[HISS] Ta2WMn(110) surface (space group No. 225), 11.1 Å thin film: computed band gap = 0.00 eV